Simulation summary

* Ti2As3S (#99): DFT (r2SCAN) average volume per atom 16.8 Å^3/atom
* Gd6TeO12 (#148): LDA+U magnetic moment 2.21 μ_B/atom
* Cd3Cu3S2Se4 (#164): TM (remark: doubtful) density of states within about 0.4 eV of the Fermi energy 0.353 states/eV per atom
* Zr2AgZn (P4/mmm): SOGGA density of states within about 0.2 eV of the Fermi energy 0.946 states/eV per atom, mean magnitude of the group velocity on the Fermi surface 3.577 10⁵ m/s
* Ca4YScTe6 (#12): DFT (PBEsol) lowest Γ-point phonon frequency excluding acoustic modes (imaginary reported as negative) 63.67 cm-1
* PtCu2 (#225): DFT (LDA) (remark: without LO-TO splitting) highest-frequency Γ mode without LO–TO splitting 209 cm-1
* AgHg2BSe4 (Pmn21): PET-MAD-S 1.6 (machine-learned potential) highest phonon frequency at q = 0 for the cell used in the calculation 534.5 cm-1
* AlB2-type YB2 (#191): DFT (PBEsol) density of states within about 0.4 eV of the Fermi energy 0.352 states/eV per atom, directionally averaged bare plasma frequency 5.287 eV, ab-plane unscreened plasma frequency 5.503 eV, c-axis Drude plasma frequency 4.826 eV, ρ × λ (directional average) 11.16 10⁻¹⁶ Ω m², basal-plane ρλ 10.12 10⁻¹⁶ Ω m²
* BaIr2Co (#160): DFT (r2SCAN) density of states within about 0.2 eV of the Fermi energy 0.545 states/eV per atom, mean magnitude of the group velocity on the Fermi surface 3.992 10⁵ m/s, spin polarization ratio near the Fermi energy -22.91 %, maximum local spin moment 1.885 Bohr magnetons
* Mg4HgS2Se3 (#160): AM05 average volume per atom 25.9 Å^3/atom
* Ba3La4O9 (#155): DFT (r2SCAN) ΔE_f -3.29 eV/atom
* Al3As2Bi (#44): MACE-MPA-0+D3(BJ) (machine-learned potential) lowest Γ-point phonon frequency excluding acoustic modes (imaginary reported as negative) 67.66 cm-1
* Hg3STe2 (#5): hybrid DFT (HSE06) highest phonon frequency at q = 0 for the cell used in the calculation 334.0 cm-1
* Li2PbGeSeS3 (#8): DFT (PBEsol) Hill shear modulus 19.40 GPa, Hill Young's modulus E_H 50.39 GPa, highest phonon frequency at q = 0 for the cell used in the calculation 383.0 cm-1, E_mix (ref. Li2PbGeSe4 and Li2PbGeS4, both I-42m) 2.442 meV per atom, Poisson's ratio (Hill) 0.299, aggregate compressional wave velocity V_P 3.819 km/s
* Mo2IrRh (#139): MACE-MPA-0 (machine-learned potential) (remark: without LO-TO splitting) highest-frequency Γ mode without LO–TO splitting 179 cm-1
* Li6S2Se (#139), +1.5% biaxial strain parallel to (001), zero out-of-plane strain: DFT (r2SCAN) ε_s 7.8